First-principles data

Q: What does HSE06 give for the (010) surface of Ga2Ge2O7 in C2/m (8.5 Å film)?
A: The conduction band minimum below the vacuum level is 4.4 eV.

Task: estimate the vdW-DF-cx result for Ba2AgSbO6(100) in I4/m, no. 87 (film 8.4 angstroms in thickness).
Answer: conduction band minimum below the vacuum level 5.2 eV

Task: estimate the r2SCAN result for the (11-20) surface of Pb2CdSeTe2 in P3m1 (10.9 Å film).
Answer: conduction band minimum below the vacuum level 3.8 eV

Task: estimate the HSE06 result for the (11-20) surface plane of rubidium lanthanum sulfide RbLaS2 in R-3m, no. 166 (film 6.4 angstroms in thickness).
Answer: conduction band minimum below the vacuum level 1.7 eV

Q: What does HISS give for the (100) surface plane of rubidium copper oxide RbCuO2 in Cmcm, no. 63 (film 9.7 angstroms in thickness)?
A: The conduction band minimum below the vacuum level is 2.0 eV.

Task: estimate the r²SCAN+rVV10 result for a 2D sheet of cobalt iodide CoI3 in R-3, no. 148 (1L).
Answer: conduction band minimum below the vacuum level 4.6 eV

Task: estimate the r2SCAN result for ordered NaCl0.8Br0.2(110) in C2/m, no. 12 (film 15.1 angstroms in thickness).
Answer: conduction band minimum below the vacuum level 1.5 eV

Task: estimate the AM05 result for the (100) surface of matlockite-type BaFI in P4/nmm (9.2 Å film).
Answer: conduction band minimum below the vacuum level 0.7 eV

Task: estimate the HSE06 result for ordered AlP0.5As0.5(100) in Pca21, no. 29 (film 10.2 angstroms in thickness).
Answer: conduction band minimum below the vacuum level 4.0 eV

Task: estimate the PBEsol result for GaAlSSe2(010) in Cc, no. 9 (film 17.2 angstroms in thickness).
Answer: conduction band minimum below the vacuum level 4.0 eV

Q: What does HSE06 give for ordered Cd0.2Hg0.4Zn0.4Se(100) in I-4m2, no. 119 (film 8.3 angstroms in thickness)?
A: The conduction band minimum below the vacuum level is 4.2 eV.

Q: What does HSE06+D3 give for a sheet of Zr2S3Se in Pmn21 (4 layers) (remark: doubtful)?
A: The conduction band minimum below the vacuum level is 5.3 eV.

Task: estimate the MS-PBEl result for a sheet of SnBr2 in P-3m1 (1 layer).
Answer: conduction band minimum below the vacuum level 3.9 eV

Q: What does HSEsol give for the (110) surface of Mg2TaN3 in C2/c (9.9 Å film)?
A: The conduction band minimum below the vacuum level is 2.0 eV.

Q: What does PBEsol give for RbPtO6I(11-20) in P312, no. 149 (film 5.2 angstroms in thickness)?
A: The conduction band minimum below the vacuum level is 4.8 eV.

Q: What does r2SCAN give for the (110) surface of Rb3TaSe2Po2 in Fmm2 (21.2 Å film)?
A: The conduction band minimum below the vacuum level is 3.2 eV.

Q: What does HSE06 give for the (100) surface plane of zinc tantalum nitride Zn2TaN3 in Cmc21, no. 36 (film 4.9 angstroms in thickness)?
A: The conduction band minimum below the vacuum level is 2.8 eV.

Task: estimate the PBEsol result for the (001) surface plane of zinc zirconium fluoride Zn2ZrF8 in C2/m, no. 12 (film 8.5 angstroms in thickness).
Answer: conduction band minimum below the vacuum level 3.4 eV

Task: estimate the PBEsol result for the (110) surface of wolframite-type MgMoO4 in P2/c (10.9 Å film).
Answer: conduction band minimum below the vacuum level 4.7 eV

Task: estimate the PBEsol result for MoGeO4(110) in I41md, no. 109 (film 4.5 angstroms in thickness).
Answer: conduction band minimum below the vacuum level 4.8 eV

Task: estimate the r2SCAN result for a film, in (10-10) orientation, of cesium calcium cadmium iodide Cs2CaCdI6 (slab thickness of about 7 Å).
Answer: conduction band minimum below the vacuum level 2.6 eV

Q: What does HSE06 give for the (001) surface of SrZrO3 in C2/c (11.1 Å film)?
A: The conduction band minimum below the vacuum level is 1.4 eV.

Q: What does HSE06 give for the (010) surface plane of calcium niobium oxide CaNb2O6 in C2/m, no. 12 (film 5.7 angstroms in thickness)?
A: The conduction band minimum below the vacuum level is 2.5 eV.

Task: estimate the HSE06 result for HfSi2C3(100) in Imm2, no. 44 (film 4.8 angstroms in thickness).
Answer: conduction band minimum below the vacuum level 4.1 eV

Q: What does r2SCAN give for the (100) surface of Co2Ge3O8 in C2/m (14.3 Å film)?
A: The conduction band minimum below the vacuum level is 3.9 eV.

Task: estimate the r2SCAN result for Na2CdGeO4(100) in I-4, no. 82 (film 10.3 angstroms in thickness).
Answer: conduction band minimum below the vacuum level 4.0 eV

Task: estimate the SG4 result for the (010) surface plane of magnesium mercury zinc sulfide MgHgZnS3 in Imm2, no. 44 (film 8.0 angstroms in thickness).
Answer: conduction band minimum below the vacuum level 4.1 eV

Task: estimate the HSE06+D3(BJ) result for a 2D sheet of copper vanadium fluoride CuV2F12 in P-1, no. 2 (2-layer slab).
Answer: conduction band minimum below the vacuum level 6.6 eV

Task: estimate the HSE06 result for a film, in (100) orientation, of Rb2PBr5 (with a thickness of about 12 Å, orientation given in the ordered crystal's own axes).
Answer: conduction band minimum below the vacuum level 3.2 eV

As measured, ZnTe (cubic, F-43m) has an electron affinity of 3.5 eV.
Q: What does PBEsol give for the (10-10) surface plane of zinc telluride ZnTe in P63mc, no. 186 (film 7.4 angstroms in thickness)?
A: The conduction band minimum below the vacuum level is 3.7 eV.

Q: What does LDA give for the (100) surface of Cd5SSe4 in Immm (3.9 Å film)?
A: The conduction band minimum below the vacuum level is 4.3 eV.

Q: What does LDA give for a film, in (001) orientation, of Rb2HgGeSe4 (thickness t ≈ 14 Å (ordered-cell indices), Te substitution at the outermost Se sites) (remark: doubtful: the cells may differ in a second way, such as a distortion that only some of them made, so their differences needn't come from the stated change)?
A: The conduction band minimum below the vacuum level is 4.0 eV.